First-principles data

At the vdW-DF-cx level, Cd2MgS3 in P3m1 shows an electron effective mass of 0.17 electron masses.